DFT results

- the gas-phase dissociative electron attachment e⁻ + InMe3(C2H4) → InMe2(C2H4)⁻ (as loosely held pieces) + CH3: PBE0-D3(BJ)//ωB97X-D3(BJ) (remark: not checked against measurements) reaction threshold energy from thermochemistry at 0 K 1.60 eV
- a Ge dangling bond (backed by two Ge and one O) with B in place of the Ge near the interface of GeO2 on Ge(001), 0.8 Å into the Ge from interface 1: DFT (r2SCAN) (remark: one site in one model; not checked against measurements) passivation reaction energy (negative if exothermic) exchanging atoms with α-rhombohedral B and Ge (Fermi level at mid-gap of Ge) -0.66 eV